First-principles data

1. CaPd3Ge2 (space group No. 194), neutral missing Pd atom (V(Pd)) (12-fold site), 36-atom cell, μi = μi(pure element): PET-OMAD-S (machine-learned potential) energy of formation 1.27 eV
2. CdZnTe2 (space group No. 160), neutral Te self-interstitial (Te(i)), 28-atom supercell under -3% (0001) biaxial strain ({111} of the parent cubic lattice): PBE0@PBE calculated largest energy gap near the Fermi level 2.400 eV, calculated energy of the lowest unoccupied state relative to the highest occupied state 2.400 eV
3. AgC2N3 (space group No. 62), Se incorporated on the C sublattice (Se(C)) (site 2 of 2), sublattice concentration 1/16: DFT (PBEsol) ΔE_sub 2.00 eV
4. RhTaO4 (space group No. 13), neutral missing O atom (V(O)) (next to 1 Rh and 2 Ta), 48 atoms per supercell: r2SCAN meta-GGA calculated largest energy gap near the Fermi level 0.709 eV, calculated energy of the lowest unoccupied state relative to the highest occupied state 0.709 eV
5. HfZr4N (space group No. 2): DFT (PBEsol) (remark: doubtful: it relaxed to a cell whose proportions differ from the given one's by over 8%) Debye temperature from elastic wave velocities 337.5 K
6. Cs2RuO2Cl4 (101) surface (space group No. 139), 11.6 Å thick film: HISS+SOC IP 7.98 eV
7. SnSi3C2Ge2 (space group No. 156), Al incorporated on the Si sublattice (Al(Si)) (next to 3 C and 1 Ge), sublattice concentration 1/12: r2SCAN+SOC electronic density of states near the Fermi level (within about 0.4 eV) 0.072 states/eV per atom
8. La4Pd2Ag5 (space group P2/m), (001) surface, 8.9 Å film: r2SCAN meta-GGA mean NN distance 2.858 Å, extent of the slab's atomic coordinates along the surface normal 7.584 Å, closest atom–atom distance 2.748 Å